formula	symmetry	case	functional	remark	result	experiment
GeSiV	P3212, trigonal	-	PET-OMat-S (machine-learned potential)	-	formation energy -0.3 eV/atom	-
BaPtZnIn	R3m	-	vdW-DF3-opt2	doubtful: it includes the strain energy of another functional's geometry	formation energy -0.5 eV/atom	-
Ge3Sn6C	R3m	-	PET-OMAD-S (machine-learned potential)	without LO-TO splitting	highest zone-center phonon frequency 514 cm-1	-
RhSn2	Fm-3m, cubic	+1% (001) biaxial strain	DFT (r2SCAN)	-	density 8.764 g/cm³; mean distance to the nearest neighbour 2.757 Å; shortest distance from Sn to its first shell of neighbours 2.757 Å; longest distance from Sn to its first shell of neighbours 2.757 Å; strain normal to the (001) plane -1.074 %	unstrained RhSn2 (CoGe2 type): density 9.39 g/cm³ (low-temperature form)
Cs2Li2Te4Ti	C222, orthorhombic	-	DFT (r2SCAN)	-	static dielectric constant 9	-
O8SnSr4Ti	C2/m, monoclinic	-	DFT (r2SCAN)	-	static dielectric constant 25	-
CuSiTe3	R-3	-	DFT (r2SCAN)	-	density of states within about 0.4 eV of the Fermi level 0.640 states/eV per atom	-
Co4NiTi3	Im-3m, cubic	-	PBEsol+DMFT	-	largest lasting moment of a d shell in the paramagnet 0.277 μB; largest instantaneous moment of a d shell 1.616 μB; mass enhancement of the quasiparticles 1.590	-
C3HfSi2	Imm2, orthorhombic	-	DFT (r2SCAN)	-	formation energy -0.2 eV/atom	-
AtBiS	P21/m, monoclinic	+4.5% [100] uniaxial strain, lateral dimensions fixed	r²SCAN+D3(BJ)	-	energy relative to the unstrained cell 3.231 meV/atom; uniaxial stress, positive in tension 0.577 GPa	-
Cs2K2P2Zn	R-3m, rhombohedral	-	DFT (LDA)	-	volume 35 Å³/atom	-
Ba2ScSbO6	Fm-3m	-	DFT (r2SCAN)	-	static dielectric constant 20	Ba2ScSbO6 (tetragonal): static permittivity 24.3 (at 1 MHz)
Bi2GeSe4	R-3m, rhombohedral	-	r²SCAN+rVV10	-	hole mass (harmonic mean over directions) 0.268 m_e	-
CuHfMoTi	F-43m, cubic	-	AM05	-	volume 16 Å³/atom	-
cubic perovskite rubidium calcium chloride	-	-	DFT-PBEsol	-	calculated band gap 4.9 eV	-
Ag2AsPSr2	P-6m2, hexagonal	at a pressure of 1 GPa	PET-MAD-S 1.6+D3(BJ) (machine-learned potential)	-	volume 23 Å³/atom	-
gamma-lithium metaborate	-	-	r²SCAN+D3(BJ)-ATM	-	highest zone-centre vibration of the computed cell 973.5 cm⁻¹	-
Hf4RhCd	P4/mmm	-	DFT (r2SCAN)	-	resistivity times mean free path, ρλ (along c) 32.45 10⁻¹⁶ Ω m²	-
SrGaTaS5	C2/c	-	hybrid DFT (HSE06)	-	calculated band gap 0.9 eV	-
BNiScZn2	P4/mmm, tetragonal	-	DFT-PBEsol	-	calculated band gap 0.0 eV	-
CdNa2S4Sn	I-4, tetragonal	under +2.25% shear between [110] and [001]	HISS	-	calculated smallest direct gap 3.496 eV	-
V2MoFe	F-43m	-	MACE-MPA-0 (machine-learned potential)	-	shear modulus (Hill average) 63.64 GPa; Young's modulus (Hill average) 175.3 GPa; elastic constant C11 330.9 GPa; elastic constant C12 191.8 GPa; elastic constant C44 59.97 GPa; Poisson's ratio (Hill average) 0.377	-
MgO2Zn	Pmmn, orthorhombic	+0.75% (100) biaxial strain	DFT (r2SCAN)	-	lattice constant a 2.989 Å; lattice constant b 4.263 Å; lattice constant c 6.033 Å; density 5.256 g/cm³; mean distance to the nearest neighbour 2.107 Å; shortest distance from O to its first shell of neighbours 2.098 Å	-
S5Te2Zn7	R3m, rhombohedral	-	DFT-PBEsol	-	shear modulus (Hill average) 30.37 GPa; Young's modulus (Hill average) 79.13 GPa; elastic constant C11 114.4 GPa; elastic constant C12 44.39 GPa; elastic constant C13 39.21 GPa	-